First-principles data

film of rhombohedral La4Ti3O12(01-12) on monoclinic Ga2O3(100) / r2SCAN+rVV10 with HSE06 band edges / valence-band offset (La4Ti3O12 minus Ga2O3): 0.541 eV / conduction-band offset (La4Ti3O12 minus Ga2O3): 0.869 eV